Computed values

Formula	Space group	System	Theory	Remark	Result	measured
Ti4Si3Ge	P2/m, No. 10	-	DFT-LDA	-	DOS near EF (about ±0.2 eV) 0.537 states/eV per atom	-
NbRuRhCo	Pmmm	-	DFT-LDA	-	DOS near EF (about ±0.2 eV) 0.905 states/eV per atom; average Fermi velocity 4.013 10⁵ m/s	-
PdCuNiSn	F-43m, No. 216	P = 5 GPa	GGA-PBE	-	DOS near EF (about ±0.2 eV) 0.501 states/eV per atom; average Fermi velocity 7.037 10⁵ m/s	-
NbWSSe3	P3m1, No. 156	-	LDA+SOC	-	DOS near EF (about ±0.2 eV) 0.462 states/eV per atom	-
PdNi3Ag2Sn2	Pm, No. 6	+1.5% equibiaxial strain in (010), other strain components zero	revTPSS	-	DOS near EF (about ±0.2 eV) 0.608 states/eV per atom	-
nickeline (NiAs)	P63/mmc	+2.25% uniaxial strain along [11-20]	DFT-LDA	-	DOS near EF (about ±0.2 eV) 0.627 states/eV per atom; average Fermi velocity 5.151 10⁵ m/s; strain energy Es 2.298 meV/atom; tension-positive uniaxial stress 2.607 GPa	-
Zn4Se3S	Pm-3m, No. 221	-	GGA-PBEsol	-	DOS near EF (about ±0.2 eV) 0.273 states/eV per atom	-
GeSi6C	Pm, No. 6	+2.4% [010] uniaxial strain	r²SCAN	-	DOS near EF (about ±0.2 eV) 0.061 states/eV per atom	-
L12 Ag3In	-	-	DFT-LDA	doubtful	DOS near EF (about ±0.2 eV) 0.284 states/eV per atom	-
LaAgO3	Pm-3m, No. 221	P = 10 GPa	r²SCAN	-	DOS near EF (about ±0.2 eV) 0.159 states/eV per atom	-
VNbS4	Cmmm, No. 65	-	GGA-PBEsol	-	DOS near EF (about ±0.2 eV) 0.650 states/eV per atom	-
InGaBi2	R-3m, No. 166	-	vdW-DF-cx	-	DOS near EF (about ±0.2 eV) 0.615 states/eV per atom; average Fermi velocity 9.480 10⁵ m/s	-
TiNb2MoN4	P-3m1, No. 164	-1% (0001) biaxial strain	AM05	-	DOS near EF (about ±0.2 eV) 0.381 states/eV per atom	-
HfSnSe4	P4/mmm	at 1 GPa	DFT-LDA	-	DOS near EF (about ±0.2 eV) 0.587 states/eV per atom	-
HfNbN2	P-6m2, No. 187	P = 5 GPa	GGA-PBEsol	-	DOS near EF (about ±0.2 eV) 0.329 states/eV per atom; average Fermi velocity 4.805 10⁵ m/s	-
HfSeN2S	I-4m2, No. 119	-	GGA-PBEsol	-	DOS near EF (about ±0.2 eV) 0.546 states/eV per atom	-
Hf2TiRuN4	Pmmm, No. 47	P = 4 GPa	DFT-LDA	-	DOS near EF (about ±0.2 eV) 0.473 states/eV per atom	-
Fe3RhN	Pm-3m	-1.6% biaxial strain in the (111) plane	GGA-PBE	-	DOS near EF (about ±0.2 eV) 1.185 states/eV per atom; degree of spin polarisation around EF -6.35 %; largest atomic spin magnetic moment 2.023 μ_B	-
TaW2Re	F-43m, No. 216	-	PBE+SOC	doubtful	DOS near EF (about ±0.2 eV) 0.413 states/eV per atom	-
HfTaSiGe	Pmm2	at 16 GPa	GGA-PBE	-	DOS near EF (about ±0.2 eV) 0.431 states/eV per atom	-
Ge2C3	R-3m	at 4.5 GPa	DFT-LDA	-	DOS near EF (about ±0.2 eV) 0.167 states/eV per atom	-
alpha-elemental tantalum	-	-	GGA-PBEsol	-	DOS near EF (about ±0.2 eV) 1.305 states/eV per atom; average Fermi velocity 6.148 10⁵ m/s; VRH shear modulus G 72.23 GPa; Hill Young's modulus EH 194.5 GPa; single-crystal elastic constant C11 291.4 GPa; single-crystal elastic constant C12 170.9 GPa	shear modulus 68.6 GPa (bcc), Young's modulus 186 GPa (bulk), C11 260.2 GPa (bcc, 298 K), C12 154.5 GPa (bcc, 298 K)
niobium(IV) oxide (NbO2)	-	two-dimensional (2D) nanosheet, biaxial strain ε∥ = +1%	GGA-PBE	-	DOS near EF (about ±0.2 eV) 0.760 states/eV per atom; strain energy Es 3.861 meV/atom; mean normal membrane stress (tension positive) 2.688 N/m	-
BaSrNbTiO6	Pmmm	-	optB88-vdW	-	DOS near EF (about ±0.2 eV) 0.221 states/eV per atom	-
Ir3Co7	P3m1	at 5 GPa	GGA-PBEsol	doubtful: the cell isn't fully relaxed	DOS near EF (about ±0.2 eV) 0.916 states/eV per atom; degree of spin polarisation around EF -27.64 %; largest atomic spin magnetic moment 1.728 μ_B	-
Sc4C3N	Pm-3m, No. 221	-	r²SCAN	-	DOS near EF (about ±0.2 eV) 0.580 states/eV per atom	-
MoCoNiSi6	I4mm, No. 107	-	WC	-	DOS near EF (about ±0.2 eV) 0.333 states/eV per atom	-
HgIn	P-6m2	-	PBEsol+SOC	-	DOS near EF (about ±0.2 eV) 0.427 states/eV per atom	-
Pt2Cu3Al3	P-6m2, No. 187	-	revTPSS	-	DOS near EF (about ±0.2 eV) 0.446 states/eV per atom	-
WAlN2	P3m1	+2.4% biaxial strain in the (0001) plane	r²SCAN	-	DOS near EF (about ±0.2 eV) 0.680 states/eV per atom; average Fermi velocity 2.311 10⁵ m/s; strain energy Es 17.91 meV/atom; mean in-plane stress (negative in compression) 10.47 GPa	-
zirconium monosilicide (ZrSi)	Cmmm, No. 65	-	DFT-LDA	-	DOS near EF (about ±0.2 eV) 0.483 states/eV per atom	-
MoAl3	P4/mmm, No. 123	-	revTPSS	-	DOS near EF (about ±0.2 eV) 0.523 states/eV per atom; average Fermi velocity 5.704 10⁵ m/s	-